Calculations on In$_5$GaP$_6$ [P31m, #157] with PBE+D3 (remark: doubtful: it includes the strain energy of another functional's geometry) yield a formation energy referenced to the P63mc phases of GaP and InP of 6.500 meV per atom.